Computed values

formula & symmetry & case & functional & remark & E_f [eV per atom] & lab value \\
\hline
CrCo2Si & Fm-3m & - & PBEsol & - & -0.36 & - \\
Mo3S4SeTe & Cm & sheet, 1 layer & PET-OMat-S+D3(BJ) (machine-learned potential) & - & -0.73 & - \\
Ge₂SiN₄ & R3m, no. 160 & - & LDA & - & -0.70 & - \\
ordered Hf₀.₅Ti₀.₅VO₄ & P1, no. 1 & - & r2SCAN & doubtful: it includes the strain energy of another functional's geometry & -3.04 & - \\
In₂Ga₂AsSc₃N₈ & Pm, no. 6 & - & SevenNet-l3i5 (machine-learned potential) & doubtful: it relaxed to a cell whose proportions differ from the given one's by over 8% & -0.61 & - \\
GaInO₃ & R-3, no. 148 & - & LDA & doubtful: it includes the strain energy of another functional's geometry & -2.03 & - \\
niobium arsenide & I4₁md, no. 109 & - & PBE & - & -0.68 & - \\
ilmenite-type zinc metatitanate & - & - & PW91 & doubtful: it includes the strain energy of another functional's geometry & -2.45 & formation enthalpy = -309.1 kcal/mol (298 K) \\